DFT results

At the HSE06 ΔSCF on r2SCAN+rVV10 geometries level, a C atom (in CH3; bonded to 3 H, and to Ge of the surface) of the adsorbed product of the step Ge-H* + AlMe2(OiPr) → Ge-Me* + AlHMe(OiPr) on hydrogen-passivated Ge(100)-2×1 surface with a single H on every dimer atom (coverage = 0.78/nm2) (remark: not checked against measurements; the product may have lower forms) shows a core-level C 1s binding-energy shift (relative to C bonded to 3 H and Al in gaseous AlMe2(OiPr)) of -0.96 eV.
At the PBEsol ΔSCF on r2SCAN+rVV10 geometries level, a C atom (in C4H10AlO; bonded to 3 H and Al) of the adsorbed product of the step O-H* + AlMe2(OiPr) → O-AlMe(OiPr)* + CH4 on hydroxylated monoclinic ZrO₂(001) surface (7.5 bridging OH/nm²) (coverage = 0.93/nm2) (remark: not checked against measurements; the product may have lower forms) shows a core-level C 1s binding-energy shift (relative to C bonded to 3 H and Al in gaseous AlMe2(OiPr)) of -1.43 eV.
According to PBEsol ΔSCF on r2SCAN+rVV10 geometries, a C atom (bonded to 3 H and C; C-C 1.50 Å) of intact adsorbed Si(OEt)4 on surface-fluorinated (-111)-oriented monoclinic HfO₂ (fluorine areal density 18.3 nm⁻²) (coverage = 0.76/nm2) (remark: not checked against measurements; the surface is metastable, as it has a lower form; a bond of the surface opens) has a core-level C 1s binding-energy shift (relative to C bonded to 3 H and C in gaseous Si(OEt)4) of 0.60 eV.
According to PBEsol ΔSCF on r2SCAN geometries, the Ga(Si)–C(Si) center in 4H-SiC (4H polytype, charge -1, on the Si site with 4 C at 1.89 to 1.90 Å and the Si site with 4 C at 1.88 to 1.89 Å, atom: C with 4 C at 1.63 to 1.69 Å, part of the defect) (remark: such values missed their lab check) has a core-level C 1s binding-energy shift (relative to the mean over C's sites in the perfect crystal) of 2.80 eV.
According to RPBE ΔSCF on r2SCAN+rVV10 geometries, a C atom (in C2H5Ga; bonded to 2 H, C and Ga) of reacted GaEt3 (split into C2H5Ga (on Pd) and 2 × C2H5 (on Pd)) on clean Pd(111) (coverage = 0.95/nm2) (remark: not checked against measurements; other products may be lower) has a core-level C 1s binding-energy shift (relative to C bonded to 2 H, C and Ga in gaseous GaEt3, after adding the adsorbate-free surface's work function) of -0.54 eV.
At the HSE06 ΔSCF on r2SCAN geometries level, the Mg(B)–C(B) center in cubic BN (charge -2, atom: C with 3 N at 1.41 to 1.53 Å and 1 B at 1.59 Å, part of the defect) (remark: such values missed their lab check) shows a core-level C 1s binding-energy shift (relative to C on N's site at charge -1) of 4.61 eV.
According to HSE06 ΔSCF on r2SCAN+rVV10 geometries, a C atom (bonded to H and 2 O, and to O of the surface) of intact adsorbed HCOOH on bare wurtzite ZnO(10-10) surface (coverage = 0.75/nm2) (remark: not checked against measurements; at best metastable, as a reacted form is lower) has a core-level C 1s binding-energy shift (relative to C bonded to H and 2 O in gaseous HCOOH) of -1.84 eV.
At the HSE06 ΔSCF level, a C atom (bonded to 3 Si at 1.79 to 1.80 Å; 2.1 Å from the defect's centre; 3.6 Å into the 4H-SiC from the interface) at a Si vacancy (charge -2; spin moment 2 μB; 5.3 Å into the 4H-SiC from the interface) in a stack of SiO2 on 4H-SiC(11-20) (remark: atoms' shifts narrowly missed their lab check; one small model of the interface; the mean of any spin-split line) shows a core-level C 1s binding-energy shift (relative to the same atom without the defect) of -2.71 eV.
At the HSE06 ΔSCF on r2SCAN+rVV10 geometries level, a C atom (in C4H10O2Sb; bonded to 3 H and C; one of 2 alike) of the adsorbed product of the step O-H* + Sb(OEt)3 → O-Sb(OEt)2* + EtOH on SiO₂(101) (α-cristobalite, single SiOH: 4.9 nm⁻²) (coverage = 0.61/nm2) (remark: not checked against measurements; the product may have lower forms; less sure, as electrons probably drifted into a level that the hole pulls down) shows a core-level C 1s binding-energy shift (relative to C bonded to 3 H and C in gaseous Sb(OEt)3) of -0.42 eV.
According to r2SCAN ΔSCF on r2SCAN+rVV10 geometries, a C atom (in C4H8O; bonded to H, O and C, and to O of the surface) of reacted butanal (turned into C4H9O2 (with OH from the slab, on Ti)) on OH-terminated anatase TiO₂(001) (4.7 terminal OH nm⁻²) (coverage = 0.78/nm2) (remark: not checked against measurements; the real surface's full reconstruction is left out; other products may be lower) has a core-level C 1s binding-energy shift (relative to C bonded to H, O and C in gaseous butanal) of -0.40 eV, an initial-state part of the C 1s shift (relative to C bonded to H, O and C in gaseous butanal) of 1.36 eV and a final-state (screening) part of the C 1s shift (relative to C bonded to H, O and C in gaseous butanal) of -1.76 eV.
At the PBEsol ΔSCF on r2SCAN+rVV10 geometries level, a C atom (bonded to 3 H and Cl) of intact adsorbed CH3Cl on clean Cu(111) (coverage = 1.14/nm2) (remark: not checked against measurements) shows a core-level C 1s binding-energy shift (relative to C bonded to 3 H and Cl in gaseous CH3Cl, after adding the adsorbate-free surface's work function) of -1.93 eV.
According to r2SCAN ΔSCF on r2SCAN+rVV10 geometries, a C atom (in C9H24HfN3; bonded to 3 H and N; one of 3 alike) of the adsorbed product of the step Si-H* + Hf(NEtMe)4 → Si-Hf(NEtMe)3* + HNEtMe on Si(100)-(2×1), with one H on each dimer atom (coverage 0.85 per nm²) (remark: not checked against measurements; the product may have lower forms) has a core-level C 1s binding-energy shift (relative to C bonded to 3 H and N in gaseous Hf(NEtMe)4, a mean over 4 such atoms) of -0.42 eV, an initial-state part of the C 1s shift (relative to C bonded to 3 H and N in gaseous Hf(NEtMe)4, a mean over 4 such atoms) of 0.96 eV and a final-state (screening) part of the C 1s shift (relative to C bonded to 3 H and N in gaseous Hf(NEtMe)4, a mean over 4 such atoms) of -1.38 eV.